Simulation summary

NaLi2Sb [Fm-3m], (110) surface
functional: r2SCAN+rVV10
surface energy γ: 0.63 J/m^2

BaMg2O3 [Immm], (010) surface
functional: DFT (r2SCAN)
surface energy γ: 1.02 J/m^2

Ba₂P₂S₆ [P2₁/c], (101) surface plane
functional: r2SCAN+rVV10
surface energy γ: 0.40 J/m^2

Sn₄RhY₅ [Cmcm], (001) surface plane
functional: DFT (r2SCAN)
surface energy γ: 0.97 J/m^2

Sb₂SeBr₄ [P1], (101̄) surface plane
functional: r2SCAN+rVV10
surface energy γ: 0.14 J/m^2

AlGa₅Sb₅As [Pmm2], (100) surface plane
functional: r2SCAN+rVV10
surface energy γ: 0.71 J/m^2

BPO₄NH₃ [P3], (011̄1) surface plane
functional: r2SCAN+D4
remark: may be polar
surface energy γ: 1.06 J/m^2

Hf₉ScN₁₂ [P2/m], (102̄) surface plane
functional: DFT (r2SCAN)
surface energy γ: 1.53 J/m^2

Sn₄RhSm₄ [Pnma], (010) surface plane
functional: DFT (r2SCAN)
surface energy γ: 0.96 J/m^2

VLiO₂ [P6₃/mmc], (101̄3) surface plane
functional: DFT (r2SCAN)
surface energy γ: 2.06 J/m^2

RuHf₁₆Zn₁₅O₄₈ [P1], (110) surface plane
functional: DFT (r2SCAN)
surface energy γ: 1.46 J/m^2

B₅C₂N₅ [Pmma], (100) surface plane
functional: DFT (r2SCAN)
surface energy γ: 0.05 J/m^2

AlGaNa₂S₄ [I4̄2m], (100) surface plane
functional: DFT (r2SCAN)
surface energy γ: 0.23 J/m^2

VCr₂BO₆ [Pnma], (110) surface plane
functional: DFT (r2SCAN)
surface energy γ: 1.75 J/m^2

Pt₃NiCo₂ [P2₁/m], (201) surface plane
functional: DFT (r2SCAN)
surface energy γ: 1.78 J/m^2

GaMn₃ [I4/mmm], (001) surface plane
functional: DFT (r2SCAN)
surface energy γ: 1.65 J/m^2

BiSn₂Pt₂NiZr₂Lu [C222₁], (011) surface plane, nonmagnetic calculation
functional: DFT (r2SCAN)
surface energy γ: 1.68 J/m^2

Al₃Ni₄Ce₂ [Cmce], (010) surface plane, nonmagnetic calculation
functional: DFT (r2SCAN)
surface energy γ: 1.42 J/m^2

Hf₄Y₄N₉ [Immm], (011) surface plane
functional: DFT (r2SCAN)
surface energy γ: 1.68 J/m^2

Lu5MgSc5SiO18 [Cm], (010) surface
functional: DFT (r2SCAN)
surface energy γ: 1.38 J/m^2

Si₅O₄N₄ [Pca2₁], (110) surface plane
functional: DFT (r2SCAN)
remark: may be polar
surface energy γ: 2.19 J/m^2

Ir₂Fe [Immm], (001) surface plane
functional: DFT (r2SCAN)
surface energy γ: 2.70 J/m^2

Ca₄EuO₁₀B₃ [Cm], (130) surface plane
functional: DFT (r2SCAN)
surface energy γ: 1.03 J/m^2

Ga₂Sc₂MgO₇ [P6₃mc], (101̄0) surface plane
functional: DFT (r2SCAN)
remark: may be polar
surface energy γ: 1.72 J/m^2